Calculated properties

When PtZn2In (Cmcm) is calculated with DFT (r2SCAN), the net magnetization is 0.0 μB per atom.

We ran DFT (r2SCAN) on RhIrO4 (Cmm2, #35) (remark: the magnetic order is undecided) and found that its net magnetization is 0.1 μB per atom.

We ran r²SCAN+rVV10 on LiGa2BrCl6 (P1, #1) and found that its net magnetization is 0.0 μB per atom.

We ran DFT (r2SCAN) on Ba2(SeO3)(SeO4) (P-1, #2) and found that its net magnetization is 0.0 μB per atom.

When Pt4Se3Cl2 (I-4m2, #119) is calculated with r²SCAN+rVV10, the net magnetization is 0.0 μB per atom.

When LiNiZnAl (F-43m, #216) is calculated with DFT (r2SCAN), the net magnetization is 0.0 μB per atom.

When La2PtAu (Amm2) is calculated with DFT (r2SCAN), the net magnetization is 0.0 μB per atom.

We ran DFT (r2SCAN) on Ca4MnTe5 (R-3m, #166) and found that its net magnetization is 0.0 μB per atom.